Simulation summary

tetragonal IrCuZn2 (I4/mmm, tetragonal) by r2SCAN => states at the Fermi level per eV per atom of its element (Ir 5d) 0.38, states at the Fermi level per eV per atom of its element (Cu 3d) 0.067, states at the Fermi level per eV per atom of its element (Zn 3d) 0.011